Calculated properties

crystal  space group  system  functional  surface formation energy [J m-2]
δ-AuSn  P63/mmc  (10-10) surface, 11.3 Å film  PBEsol  0.72